At the PET-MAD-S 1.6 (machine-learned potential) level, GaAl2InAsP3 (space group Pm) (remark: without LO-TO splitting) shows a maximum zone-center phonon frequency (no LO-TO splitting) of 421 1/cm.